First-principles data

r²SCAN gives ScHf$_3$N$_4$ (space group C2/m, #12) a mass density of 11.48 g/cm^3, an energy above the convex hull of competing phases of 7 meV atom⁻¹, an E$_{coh}$ per atom of 7.29 eV per atom and an electronic DOS g(E$_F$) of 0.26 per eV per atom.